gaseous HfF2(OH), name: difluoro(hydroxo)hafnium | G0W0@ωB97X-D3(BJ)//ωB97X-D3(BJ) (remark: not checked against measurements) | binding energy of occupied level 7, counted from the highest, with levels of like energy grouped: 30.8 eV | binding energy of occupied level 8, counted from the highest, with levels of like energy grouped: 34.9 eV | binding energy of occupied level 9, counted from the highest, with levels of like energy grouped: 35.5 eV
Y/V co-doped tetragonal HfO2 (P42/nmc) with 3.12% Y and 3.12% V on the cation sites, zero stress, one Hf30YVO64 special quasirandom structure (SQS) | HSE06 hybrid DFT (remark: not checked against measurements; the tetragonal cell is distorted, and is tetragonal only on average; the cell is held, and may deform if free) | mean optical dielectric constant: 4.43
InP (indium phosphide), Si_In–O_P pair, charge 0, Cs symmetry, local vibrational mode: the 6th highest of 8, in a phonon gap | r2SCAN meta-GGA (remark: its lab check passed, but had no case like this) | harmonic ¹⁶O → ¹⁸O isotope shift for the defect O atom: -3.3 1/cm | isotopic shift Δν in the harmonic approximation (³⁰Si relative to ²⁸Si at the Si atom of the defect): -0.8 1/cm
surface reaction NH2(ads) + O(ads) → NH(ads) + OH(ads) on Ir(100) | harmonic transition-state theory on rev-vdW-DF2 (remark: this method missed its lab check on barriers; a lower minimum lies just before the saddle) | base-10 logarithm of the per-site forward rate constant in s⁻¹ at 200 °C and unit coverages: 10.4 | base-10 logarithm of the per-site forward rate constant in s⁻¹ at 300 °C and unit coverages: 10.8 | base-10 logarithm of the per-site forward rate constant in s⁻¹ at 400 °C and unit coverages: 11.1
P(ads) on the (Al,Ru)-terminated (110) face of RuAl, lowest-energy site at a coverage of 1.3 P/nm² | BEEF-vdW on rescaled rev-vdW-DF2 geometries (remark: the same calculation in rev-vdW-DF2 missed its lab check on pure metals) | Ead of P with μ_P = E(PH3) − (3/2) E(H2) (gas-phase molecules, negative if exothermic): -1.91 eV
m-HfO2, V_O–S_O pair, charge +1, spin 1/2, on the O site with 3 Hf at a mean 2.08 Å and the O site with 3 Hf at a mean 2.08 Å, about C1 symmetry, nucleus: Hf with 5 O at 2.07 to 2.16 Å and 1 S at 2.37 Å, 3.56 Å from the atom with the most spin | r2SCAN on HSE06 geometries | ∫(ρ↑ − ρ↓) dV over the atom's Voronoi cell: 0.119 electrons
ordinary-density a-SiO2 from a bond-switching model, with one extra Ir atom, q = +3, EF = Eg/2 above the VBM, average of the lowest-energy sites of all cells | PBEsol on r2SCAN geometries (remark: not checked against measurements; the glass is a bond-switching model) | dissolution energy relative to bulk Ir: 11.80 eV | solution energy referenced to the isolated Ir atom: 3.43 eV
the reactant complex of the gas-phase protolysis BBr2OH + H2O → BBr(OH)2 + HBr, singlet | ωB97X-D3(BJ) | r(B–Br) of the scissile bond: 1.94 Å | B–Br Mayer BO (bond cleaved in the reaction): 1.20 | r(H–O) of the scissile bond: 0.97 Å | H–O Mayer BO (bond cleaved in the reaction): 0.97 | r_B–O (bond formed during the reaction): 3.41 Å | Mayer bond index of the B-O bond that the reaction creates: 0.00
extra Rh atom in borosilicate glass with four B to 15 Si, net charge -1, mean of per-cell minimum-energy sites | r2SCAN meta-GGA (remark: the glass is a bond-switching model) | Bader effective charge of Rh, positive for electron loss: -0.21 e | spin moment of the whole cell (N↑ − N↓): 0.0 Bohr magnetons
Ta2N (space group P-3m1), free-standing 1.24 nm thick (10-10) film, 14 atomic layers, both faces Ta-terminated and cut 0.89 Å above the next Ta layer, 300 K, current along [0001] | r2SCAN meta-GGA (remark: not checked against measurements; magnetic here, unlike the bulk, perhaps spuriously; functionals differ widely on its moments) | ballistic electrical conductance per unit width with a rigid -0.2 eV shift of the Fermi level: 8.96 G₀/nm | ballistic electrical conductance per unit width with a rigid -0.1 eV shift of the Fermi level: 9.44 G₀/nm | ballistic electrical conductance per unit width with a rigid +0.1 eV shift of the Fermi level: 10.6 G₀/nm | ballistic electrical conductance per unit width with a rigid +0.2 eV shift of the Fermi level: 11.0 G₀/nm
the reaction CH3CH2OH* → CH2CH2OH* + H* on Mo(110) precovered with 2.9 (CH3)3CN per nm², 1.75 nm² cell | harmonic transition-state theory on optB88-vdW//rev-vdW-DF2 (remark: the same calculation in rev-vdW-DF2 missed its lab check on clean surfaces' barriers) | log10 of the forward rate constant in s⁻¹ at 200 °C: 1.7 | log10 of the forward rate constant in s⁻¹ at 300 °C: 3.5 | log10 of the forward rate constant in s⁻¹ at 400 °C: 4.7 | log₁₀(k_−1/s⁻¹), reverse step, per site with θ = 1 for each reacting adsorbate, T = 300 °C: 2.3 | base-10 logarithm of the reaction probability per incident gas molecule at 300 °C, if not blocked by the layer: -7.4
SiO2 on Si0.5Ge0.5(001) strained to Si, Si dangling bond (backed by two Si and one Ge, a model of the Pb1 centre) near the interface, 1.0 Å into the Si0.5Ge0.5 from interface 1, total charge 0, reaction: Si• + H2O → Si-OH + H | HSE06 hybrid DFT (remark: one path at one site in one model; the bonds that change differ from those named; the released atom ends up bonded, not free; an end point may not be fully relaxed; the products have a lower arrangement; the end differs between HSE06 and r2SCAN; not checked against measurements) | energy change from the isolated neutral dangling bond and gaseous H2O to the final state: 0.45 eV
Hf0.5Zr0.5O2 in the polar orthorhombic Pca2_1 phase, (011)-oriented film at 0% epitaxial strain, biaxial, one Hf16Zr16O64 special quasirandom structure, uniform switching through the Pbcm phase, oxygen ions passing through the cation planes | r2SCAN meta-GGA (remark: the same calculation in r2SCAN+rVV10 missed its lab check; real films switch at far lower fields) | theoretical intrinsic coercivity from the steepest slope of the polarization-reversal path, forward: 16.6 MV/cm | intrinsic coercive field for backward switching, from the steepest slope of the energy path: 16.7 MV/cm
GaP (gallium phosphide), O_i defect, uncharged | PBEsol (partly with r2SCAN force constants) + T-matrix (remark: not checked against measurements; rough, as an atom is too loosely held to be harmonic) | first (lowest) phonon-scattering resonance frequency, from phase shifts, whether sharp or broad: 0.63 THz
aqueous reaction H10F2N4Si4 (SMILES F[Si]1(F)N[SiH2]N[SiH2]N[SiH2]N1) + H2O → SiF2(OH)(NHSiH2NHSiH2NHSiH2NH2), non-ionized species at 1 mol·L⁻¹ in pure water, solvent not modeled explicitly | DLPNO-CCSD(T)/CBS//B3LYP-D4 plus ωB97M-V/SMD solvation (remark: checked against only a few measurements) | ΔrG(25 °C): -15.2 kJ mol⁻¹
B3-type AlN with cation-site occupancies of 8.33% Sr and 8.33% Sn, zero stress, one Al40Sr4Sn4N48 special quasirandom structure (SQS) | r2SCAN meta-GGA (remark: not checked against measurements) | lattice parameter a: 4.508 Å
the aqueous cleavage of the Si-O bond of Si(OSiH3)2(OH)-OH (a cluster model of SiO2) by H2F3⁻, 3 further explicit waters, etchant at 1 mol/L, associative path | PBE0-D3(BJ)/SMD//B3LYP-D4 (remark: this method missed its lab check; the change with temperature is unreliable) | per-bond log10 TST rate (rate in s⁻¹) for 1 M etchant at T = 80 °C: 2.9
β-Si3N4(0001) with 6.0 NH2/nm² and 6.0 NH/nm², band of the rock of NH2 bonded to Si (mixed with the motion of the slab's own bonds; 7 modes per cell) at the reacting site before the step N-H* + MoF6 → N-MoF5* + HF, slab model with a cell area of 1.5 nm² | DFT (PBEsol) (remark: not checked against measurements; other bonds also changed, which the equation doesn't show; rough, from few k-points) | in-plane IR intensity per cell (x + y): 980 km/mol
W (space group Im-3m, cubic), ordered substitutional alloy with Pt occupying 1/16 of the W sites, neutral W15Pt supercell, space group Pm-3m, uniaxial tension along [100], transverse stresses relaxed | r2SCAN meta-GGA | volumetric strain at a tensile strain of 1%: 0.4 % | volumetric strain at a tensile strain of 2.5%: 0.9 % | volumetric strain at a tensile strain of 5%: 1.8 % | volumetric strain at a tensile strain of 7.5%: 2.6 % | volumetric strain at a tensile strain of 10%: 3.2 % | volumetric strain at a tensile strain of 12.5%: 3.5 %
amorphous LaAlO3, reaction Al-O + H2S → Al-SH + H-O of one molecule with one Al-O bond, lowest found in a search over such bonds | r2SCAN+rVV10 (remark: this method missed its lab check on reaction energies; a learned potential made the glass; the search is unsure in glasses with a metal; the attacked bond doesn't fully break; includes a lasting rearrangement of the glass) | ΔrE relative to the infinitely separated molecule and glass, negative if exoergic: 0.05 eV
non-crystalline Ga-Zn oxide of metal composition Ga:Zn = 1:2, H atom (neighbours Zn at 1.63 Å (which has 3 O), Zn at 1.73 Å (4 O), Zn at 1.97 Å (4 O); nearest O at 2.47 and 2.49 Å) at interstitial H (charge -1; as H on metal; nearest metals Zn at 1.6 Å, Zn at 1.7 Å, Zn at 2.0 Å, Zn at 2.7 Å and Zn at 3.4 Å) | r2SCAN meta-GGA (remark: such values missed their lab check, which had only other elements; a learned potential made the glass; usually not the lowest form at this charge) | quadrupolar coupling C_Q(²H): 0.042 MHz | asymmetry parameter of the nuclear quadrupole interaction: 0.83
reaction Ni(CH2CCH2)(Cp)* → Ni(Cp)* + CH2CCH2* on Ni-terminated δ-Ni2Si(100) (axes b < a < c) | harmonic transition-state theory on rev-vdW-DF2 (remark: this method missed its lab check on barriers; an adsorbate's ring lies on the surface, and has nearly left its metal) | log10 of the forward rate constant in s⁻¹ at 200 °C: 9.4 | log10 of the forward rate constant in s⁻¹ at 300 °C: 10.0 | log10 of the forward rate constant in s⁻¹ at 400 °C: 10.4
the reaction SiH2Cl2* → SiH2Cl* + Cl* on Ni/Si-terminated NiSi(111) precovered with 1.9 (EtCp) per nm², 1.54 nm² cell | optB88-vdW//rev-vdW-DF2 (remark: not checked against measurements; an adsorbed state may be short-lived) | ΔE of reaction with adsorbates at infinite separation: -1.39 eV
NO adsorbed on bare In0.5Ga0.5As(110), coverage 0.69 per nm², intact | r2SCAN+rVV10 (remark: the alloy is an ordered stand-in; a bond of the surface opens) | min. d(O–In), adsorbate O to surface In: 2.33 Å | min. d(N–Ga), adsorbate N to surface Ga: 2.00 Å | min. d(O–Ga), adsorbate O to surface Ga: 1.92 Å | min. d(N–As), adsorbate N to surface As: 1.87 Å | largest change in N-O bond length on adsorption: 0.263 Å
GaN (gallium nitride), H_i–Li_Ga pair, charge +1, spin 1, about Cs symmetry, nucleus: N with 3 Ga at 1.95 to 1.99 Å and 1 Li at 2.05 Å, with the most spin, mean of 2 alike | r2SCAN on HSE06 geometries | CQ(¹⁴N): 2.65 MHz | ∫(ρ↑ − ρ↓) dV over the atom's Voronoi cell: 0.578 electrons
first transition state for breaking the Al-N bond between Al(OH)2(H2O) and NHAl(OH)2(H2O) (AlN cluster model) by HF2⁻ in the presence of NH4⁺ in water, 3 further explicit waters, etchant at 1 mol/L, its parts already together, a path on which the metal first binds the new group; at this point: Al-F forms | ωB97M-V/SMD//B3LYP-D4 | Wiberg bond order between the central Al and the leaving N: 0.46 | intrinsic atomic orbital partial charge on the central aluminum atom: 1.49 e | IAO atomic charge on the departing N atom: -1.04 e | Al-F WBO (bond being formed): 0.14
gaseous Sc(NHMe)3, name: tris(methylamido)scandium | ωB97M-V without VV10//ωB97X-D3(BJ) (remark: not checked against measurements) | mean static electronic polarisability: 15.6 Å3
monolayer boron phosphide on a polar monolayer of α-In2Se3-type Ga2S3, 2×2 on √3×√3 cells, rotated by 30°, the polar layer strained to fit, the polar layer's dipole towards boron phosphide, which lies on its fourfold side | r2SCAN+rVV10 (remark: not checked against measurements) | valence band offset (boron phosphide's edge minus the polar layer's): 0.451 eV | valence band edge of boron phosphide relative to the vacuum below the polar layer: -6.862 eV | conduction band offset (boron phosphide's edge minus the polar layer's): -0.422 eV | conduction band edge of boron phosphide relative to the vacuum below the polar layer: -5.784 eV
ZrB2 (zirconium boride) (space group P6/mmm, hexagonal), Ti impurity, rich limits from the elemental reference phases or the onset of spontaneous vacancy formation, neglecting secondary compound phases | r2SCAN meta-GGA (remark: this method missed its lab check; may not be converged with the cell's size; this route is in doubt) | equilibrium activation energy for diffusion by the Zr vacancy mechanism, relative to its most stable site (Zr-rich limit): 10.98 eV | activation energy for Zr-vacancy-mediated diffusion at equilibrium under B-rich conditions, referenced to the most stable site: 7.78 eV
additional He atom in a-WSi2, one simulation cell, top saddle of the lowest-energy percolating diffusion path, with Si at 1.68 Å, Si at 2.10 Å and W at 2.92 Å, ZPE neglected | r2SCAN meta-GGA (remark: not checked against measurements; for H in metallic glasses such barriers are mostly above the measured ones; a learned potential made the glass) | solution energy plus diffusion barrier per atom, from He gas: 3.85 eV | activation energy for diffusion: 2.57 eV
interstitial Ca in amorphous Zn2SiO4, mean of per-cell minimum-energy sites | HSE06 on r2SCAN geometries (remark: not checked against measurements; a learned potential made the glass; charge or spin leaves the guest in some cells; a charge between them is left out, as it didn't stay on the guest) | charge-state transition level (2+/0) referenced to the VBM: 3.63 eV
Os2Al3 (space group I4/mmm), free-standing 1.18 nm diameter [110] nanowire, 35 atoms per repeat, as Al21Os14 | PBEsol on rescaled r2SCAN geometries (remark: this method missed its lab check on elements' work functions; partly reconstructed from the ideal cut) | work function Φ: 4.32 eV